[PET-OMat-S (machine-learned potential)] tetragonal rutile vanadium dioxide, (100) slab, 4.6 Å thick film: surface energy σ = 1.01 J m-2
[PET-OMat-S (machine-learned potential)] tetragonal Cd2SeTe [P4/nmm], (100) slab, 4.2 Å thick film: surface energy σ = 0.18 J m-2
[DFT-PBEsol] tetragonal CeFeCoP2 [I-4m2], (100) slab, 7.5 Å thick film (remark: doubtful: it includes the strain energy of another functional's geometry): surface energy σ = 1.89 J m-2
[DFT-PBE] E-phase TiNiSi, (001) slab, 10.5 Å thick film: surface energy σ = 2.60 J m-2
[DFT-PBE] MnP-type palladium monosilicide, (010) slab, 6.9 Å thick film (remark: doubtful: it includes the strain energy of another functional's geometry): surface energy σ = 1.39 J m-2
[DFT-PBEsol] orthorhombic WTiO4 [Pmma], (100) slab, 5.9 Å thick film: surface energy σ = 1.07 J m-2
[DFT-PBE] FeCoNi2 [Pmm2], (110) surface, 8.1 Å film: surface energy σ = 1.98 J m-2
[DFT-PBE] orthorhombic FeBiI [Pmn21], (100) slab, 9.3 Å thick film: surface energy σ = 0.36 J m-2
[SevenNet-l3i5 (machine-learned potential)] orthorhombic NiSn [Pnma], (100) slab, 8.8 Å thick film: surface energy σ = 0.87 J m-2
[DFT-PBEsol] orthorhombic Hf4CN [Cmmm], (100) slab, 15.2 Å thick film (remark: doubtful: it includes the strain energy of another functional's geometry): surface energy σ = 2.71 J m-2
[SevenNet-0 (machine-learned potential)] L12 LaPb3 [Pm-3m], (111) slab, 5.7 Å thick film: surface energy σ = 0.37 J m-2
[r²SCAN+D3(BJ)] α-Al2O3 [R-3c], (10-11) surface, 4.0 Å film: surface energy σ = 2.56 J m-2; vs expt.: Al2O3 (R-3c): mean surface energy = 1 J/m² (from equilibrium with liquid nickel, sessile drop)
[DFT-r2SCAN] trigonal Ni2In3 [P-3m1], (0001) slab, 15.8 Å thick film (remark: doubtful: it includes the strain energy of another functional's geometry): surface energy σ = 1.21 J m-2
[rigid-ion Morse (force field)] quartz (silica) [P3121], (0001) slab, 7.4 Å thick film: surface energy σ = 2.56 J m-2; vs expt.: SiO2 (quartz, P3121): mean surface energy = 0.78 J/m² (powder)
[DFT-PBEsol] tetragonal ScInN2 [P4/mmm], (110) slab, 6.8 Å thick film: surface energy σ = 1.07 J m-2
[SevenNet-l3i5 (machine-learned potential)] zinc-blende mercury telluride, (110) slab, 14.0 Å thick film: surface energy σ = 0.08 J m-2
[DFT-PBEsol] monoclinic Fe2GaN [P21], (100) slab, 4.1 Å thick film: surface energy σ = 1.41 J m-2
[DFT-PBEsol] PbI2 [P42/mnm], (001) surface, 7.1 Å film: surface energy σ = 0.22 J m-2
[DFT-PBEsol] hexagonal KSnAs [P63mc], (10-10) slab, 7.1 Å thick film: surface energy σ = 0.55 J m-2
[MS2] aluminum, (111) slab, 11.6 Å thick film: surface energy σ = 0.99 J m-2; vs expt.: Al (fcc, Fm-3m): mean surface energy = 1.1 J/m²
[MACE-MPA-0 (machine-learned potential)] TiVO4 [Pmn21], (100) surface, 5.6 Å film: surface energy σ = 0.31 J m-2
[DFT-PBEsol] L10 NiFe, (110) slab, 10.7 Å thick film (remark: doubtful: it includes the strain energy of another functional's geometry): surface energy σ = 2.75 J m-2
[DFT-PBEsol] rhombohedral Ga3In2Sb5 [R3m], (11-20) slab, 8.9 Å thick film: surface energy σ = 0.46 J m-2
[AM05] orthorhombic HfTiN [Cmmm], (010) slab, 3.7 Å thick film (remark: doubtful: it includes the strain energy of another functional's geometry): surface energy σ = 2.85 J m-2